Within r2SCAN+U+rVV10 shifted to the HSE06 gap, RbMnICl6 (Cm) is found to have a refractive index in the long-wavelength limit of 2.36, a high-frequency dielectric constant ε∞ of 5.55, a refractive index at 589 nm of 2.72, a birefringence in the long-wavelength limit of 0.575, a birefringence Δn at 589 nm of 0.306 and a threshold energy for direct absorption of 1 per micrometer of 1.25 eV.
CuN4H12I4 (C2/m) was studied in r2SCAN+rVV10 shifted to the HSE06 gap, where its refractive index in the long-wavelength limit equals 2.23, its high-frequency dielectric constant ε∞ equals 4.98, its refractive index at 589 nm equals 2.66, its birefringence in the long-wavelength limit equals 1.136, its birefringence Δn at 589 nm equals 1.960 and its threshold energy for direct absorption of 1 per micrometer equals 2.47 eV.
the lanthanum manganese nitride LaMnN2 (P1) was studied in r2SCAN shifted to the HSE06 gap, where its refractive index in the long-wavelength limit equals 3.63, its high-frequency dielectric constant ε∞ equals 13.2, its refractive index at 589 nm equals 3.58, its birefringence in the long-wavelength limit equals 0.510, its birefringence Δn at 589 nm equals 0.248 and its threshold energy for direct absorption of 1 per micrometer equals 1.18 eV.
Cs2SeS (P21/c) was studied in r2SCAN+rVV10 shifted to the HSE06 gap, where its refractive index in the long-wavelength limit equals 1.99, its high-frequency dielectric constant ε∞ equals 3.96, its refractive index at 589 nm equals 2.10, its birefringence in the long-wavelength limit equals 0.289, its birefringence Δn at 589 nm equals 0.403 and its reciprocal dispersive power equals 9.4.
Co8O2(TeO6)(AsO4)2 (P21/c) was studied in r2SCAN+U shifted to the HSE06 gap, where its refractive index in the long-wavelength limit equals 1.98, its high-frequency dielectric constant ε∞ equals 3.91, its refractive index at 589 nm equals 2.03, its birefringence in the long-wavelength limit equals 0.024, its birefringence Δn at 589 nm equals 0.032 and its threshold energy for direct absorption of 1 per micrometer equals 3.24 eV.
LiSn2F5 (Cc) was studied in r2SCAN shifted to the HSE06 gap, where its refractive index in the long-wavelength limit equals 1.81, its high-frequency dielectric constant ε∞ equals 3.27, its refractive index at 589 nm equals 1.86, its birefringence in the long-wavelength limit equals 0.075, its birefringence Δn at 589 nm equals 0.096 and its reciprocal dispersive power equals 21.
C22H30CdCl2N10O6S2 (P-1) was studied in r2SCAN+rVV10 shifted to the HSE06 gap, where its refractive index in the long-wavelength limit equals 1.89, its high-frequency dielectric constant ε∞ equals 3.56, its refractive index at 589 nm equals 2.06, its birefringence in the long-wavelength limit equals 0.596, its birefringence Δn at 589 nm equals 0.931 and its threshold energy for direct absorption of 1 per micrometer equals 2.79 eV.
cesium germanium iodide (R3m) was studied in r2SCAN+rVV10 shifted to the HSE06 gap, where its refractive index in the long-wavelength limit equals 2.61, its high-frequency dielectric constant ε∞ equals 6.83, its refractive index at 589 nm equals 3.18, its birefringence in the long-wavelength limit equals 0.018, its birefringence Δn at 589 nm equals 0.087 and its threshold energy for direct absorption of 1 per micrometer equals 1.19 eV.
Within r2SCAN+rVV10 shifted to the HSE06 gap, C15H13ClN2S (P-1) is found to have a refractive index in the long-wavelength limit of 1.87, a high-frequency dielectric constant ε∞ of 3.50, a refractive index at 589 nm of 1.95, a birefringence in the long-wavelength limit of 0.519, a birefringence Δn at 589 nm of 0.626 and a reciprocal dispersive power of 14.
the thallium manganese protactinium sulfide Tl3Mn2PaS6 (C2/m) was studied in r2SCAN shifted to the HSE06 gap, where its refractive index in the long-wavelength limit equals 2.90, its high-frequency dielectric constant ε∞ equals 8.39, its refractive index at 589 nm equals 3.73, its birefringence in the long-wavelength limit equals 0.099, its birefringence Δn at 589 nm equals 0.486 and its threshold energy for direct absorption of 1 per micrometer equals 1.97 eV.
Within r2SCAN+U+rVV10 shifted to the HSE06 gap, CsCdMnCl6 (C2) is found to have a refractive index in the long-wavelength limit of 1.76, a high-frequency dielectric constant ε∞ of 3.10, a refractive index at 589 nm of 1.92, a birefringence in the long-wavelength limit of 0.166, a birefringence Δn at 589 nm of 0.275 and a threshold energy for direct absorption of 1 per micrometer of 2.10 eV.
Within r2SCAN+rVV10 shifted to the HSE06 gap, C2H9BKN (P21/c) is found to have a refractive index in the long-wavelength limit of 1.56, a high-frequency dielectric constant ε∞ of 2.44, a refractive index at 589 nm of 1.58, a birefringence in the long-wavelength limit of 0.023, a birefringence Δn at 589 nm of 0.027 and a reciprocal dispersive power of 47.
the calcium chromium nitride Ca3CrN4 (Pnma) was studied in r2SCAN shifted to the HSE06 gap, where its refractive index in the long-wavelength limit equals 2.54, its high-frequency dielectric constant ε∞ equals 6.45, its refractive index at 589 nm equals 2.75, its birefringence in the long-wavelength limit equals 0.094, its birefringence Δn at 589 nm equals 0.135 and its threshold energy for direct absorption of 1 per micrometer equals 2.90 eV.
Ce2SeS2 (Immm) was studied in r2SCAN+rVV10 shifted to the HSE06 gap, where its refractive index in the long-wavelength limit equals 2.13, its high-frequency dielectric constant ε∞ equals 4.56, its refractive index at 589 nm equals 2.21, its birefringence in the long-wavelength limit equals 0.076, its birefringence Δn at 589 nm equals 0.082 and its reciprocal dispersive power equals 20.
beta-copper pyrophosphate (C2/m) was studied in r2SCAN shifted to the HSE06 gap, where its refractive index in the long-wavelength limit equals 1.76, its high-frequency dielectric constant ε∞ equals 3.08, its refractive index at 589 nm equals 1.79, its birefringence in the long-wavelength limit equals 0.190, its birefringence Δn at 589 nm equals 0.219 and its reciprocal dispersive power equals 31.
the yttrium protactinium vanadium oxide YPaV2O8 (I-4m2) was studied in r2SCAN shifted to the HSE06 gap, where its refractive index in the long-wavelength limit equals 2.38, its high-frequency dielectric constant ε∞ equals 5.69, its refractive index at 589 nm equals 2.87, its birefringence in the long-wavelength limit equals 0.013, its birefringence Δn at 589 nm equals 0.029 and its threshold energy for direct absorption of 1 per micrometer equals 1.59 eV.
Within r2SCAN shifted to the HSE06 gap, the magnesium technetium fluoride MgTcF6 (P-31c) is found to have a refractive index in the long-wavelength limit of 1.56, a high-frequency dielectric constant ε∞ of 2.44, a refractive index at 589 nm of 1.58, a birefringence in the long-wavelength limit of 0.011, a birefringence Δn at 589 nm of 0.013 and a reciprocal dispersive power of 54.
Cs2PaPu2Se6 (C2/m) was studied in r2SCAN+rVV10 shifted to the HSE06 gap, where its refractive index in the long-wavelength limit equals 2.15, its high-frequency dielectric constant ε∞ equals 4.62, its refractive index at 589 nm equals 2.35, its birefringence in the long-wavelength limit equals 0.228, its birefringence Δn at 589 nm equals 0.546 and its threshold energy for direct absorption of 1 per micrometer equals 2.22 eV.
BaEuCu2S2F2 (P4mm) was studied in r2SCAN shifted to the HSE06 gap, where its refractive index in the long-wavelength limit equals 2.24, its high-frequency dielectric constant ε∞ equals 5.01, its refractive index at 589 nm equals 2.36, its birefringence in the long-wavelength limit equals 0.120, its birefringence Δn at 589 nm equals 0.170 and its threshold energy for direct absorption of 1 per micrometer equals 2.45 eV.
the potassium magnesium uranium selenide K3Mg2USe6 (C2/m) was studied in r2SCAN+rVV10 shifted to the HSE06 gap, where its refractive index in the long-wavelength limit equals 2.32, its high-frequency dielectric constant ε∞ equals 5.39, its refractive index at 589 nm equals 2.55, its birefringence in the long-wavelength limit equals 0.141, its birefringence Δn at 589 nm equals 0.245 and its threshold energy for direct absorption of 1 per micrometer equals 2.49 eV.
SrAsO3 (Cm) was studied in r2SCAN shifted to the HSE06 gap, where its refractive index in the long-wavelength limit equals 1.76, its high-frequency dielectric constant ε∞ equals 3.11, its refractive index at 589 nm equals 1.79, its birefringence in the long-wavelength limit equals 0.137, its birefringence Δn at 589 nm equals 0.145 and its reciprocal dispersive power equals 36.
the barium strontium bismuth oxide Ba2Sr2Bi2O (I4/mmm) was studied in r2SCAN shifted to the HSE06 gap + SOC, where its refractive index in the long-wavelength limit equals 3.09, its high-frequency dielectric constant ε∞ equals 9.55, its refractive index at 589 nm equals 3.59, its birefringence in the long-wavelength limit equals 0.366, its birefringence Δn at 589 nm equals 0.448 and its threshold energy for direct absorption of 1 per micrometer equals 0.50 eV.
TlBS2 (R-3m) was studied in r2SCAN shifted to the HSE06 gap, where its refractive index in the long-wavelength limit equals 2.59, its high-frequency dielectric constant ε∞ equals 6.71, its refractive index at 589 nm equals 2.82, its birefringence in the long-wavelength limit equals 0.083, its birefringence Δn at 589 nm equals 0.118 and its threshold energy for direct absorption of 1 per micrometer equals 2.65 eV.
SrLaCoRuO6 (Pc) was studied in r2SCAN+U shifted to the HSE06 gap, where its refractive index in the long-wavelength limit equals 2.47, its high-frequency dielectric constant ε∞ equals 6.08, its refractive index at 589 nm equals 2.79, its birefringence in the long-wavelength limit equals 0.030, its birefringence Δn at 589 nm equals 0.106 and its threshold energy for direct absorption of 1 per micrometer equals 2.36 eV.
Within r2SCAN+rVV10 shifted to the HSE06 gap, C7H9Cl2GaN (C2/m) is found to have a refractive index in the long-wavelength limit of 1.73, a high-frequency dielectric constant ε∞ of 2.98, a refractive index at 589 nm of 1.76, a birefringence in the long-wavelength limit of 0.200, a birefringence Δn at 589 nm of 0.228 and a reciprocal dispersive power of 27.
the sodium lead palladium oxide NaPbPdO4 (C2/c) was studied in r2SCAN shifted to the HSE06 gap, where its refractive index in the long-wavelength limit equals 2.38, its high-frequency dielectric constant ε∞ equals 5.65, its refractive index at 589 nm equals 2.85, its birefringence in the long-wavelength limit equals 0.196, its birefringence Δn at 589 nm equals 0.915 and its threshold energy for direct absorption of 1 per micrometer equals 2.01 eV.
Within r2SCAN+rVV10 shifted to the HSE06 gap, the rubidium bismuth beryllium chloride RbBiBe2Cl8 (R-3) is found to have a refractive index in the long-wavelength limit of 1.88, a high-frequency dielectric constant ε∞ of 3.53, a refractive index at 589 nm of 1.93, a birefringence in the long-wavelength limit of 0.017, a birefringence Δn at 589 nm of 0.021 and a reciprocal dispersive power of 24.
CoOF3 (C2/m) was studied in r2SCAN+U+rVV10 shifted to the HSE06 gap, where its refractive index in the long-wavelength limit equals 1.71, its high-frequency dielectric constant ε∞ equals 2.91, its refractive index at 589 nm equals 1.78, its birefringence in the long-wavelength limit equals 0.141, its birefringence Δn at 589 nm equals 0.230 and its reciprocal dispersive power equals 8.0.
Within r2SCAN shifted to the HSE06 gap, Cs2LiAsO4 (Cmc21) is found to have a refractive index in the long-wavelength limit of 1.67, a high-frequency dielectric constant ε∞ of 2.79, a refractive index at 589 nm of 1.69, a birefringence in the long-wavelength limit of 0.002, a birefringence Δn at 589 nm of 0.002 and a reciprocal dispersive power of 55.
PdBrCl3 (P1) was studied in r2SCAN+rVV10 shifted to the HSE06 gap, where its refractive index in the long-wavelength limit equals 2.59, its high-frequency dielectric constant ε∞ equals 6.73, its refractive index at 589 nm equals 3.42, its birefringence in the long-wavelength limit equals 0.685, its birefringence Δn at 589 nm equals 1.308 and its threshold energy for direct absorption of 1 per micrometer equals 1.58 eV.
Within r2SCAN+U shifted to the HSE06 gap, the barium bismuth cobalt oxide BaBiCoO4 (P-1) is found to have a refractive index in the long-wavelength limit of 1.98, a high-frequency dielectric constant ε∞ of 3.94, a refractive index at 589 nm of 2.05, a birefringence in the long-wavelength limit of 0.136, a birefringence Δn at 589 nm of 0.165 and a reciprocal dispersive power of 20.
Within r2SCAN shifted to the HSE06 gap, the calcium cobalt hydride Ca3Co2H12 (P-3m1) is found to have a refractive index in the long-wavelength limit of 1.97, a high-frequency dielectric constant ε∞ of 3.87, a refractive index at 589 nm of 2.01, a birefringence in the long-wavelength limit of 0.021, a birefringence Δn at 589 nm of 0.025 and a reciprocal dispersive power of 30.